Ga DB (As_2O back-bonded) near Al2O3/GaAs(001) with Ga termination, 0.8 Å into the GaAs from interface 1, the upper cation-terminated (001) face of GaAs against Al2O3, total charge +1, reaction: Ga-H → bare Ga + H in a nearby bond by HSE (remark: one path at one site in one model; the bonds that change differ from those named; not checked against measurements) → energy of the transition state relative to the neutral passivated site alone and a hole at the valence edge of GaAs 1.30 eV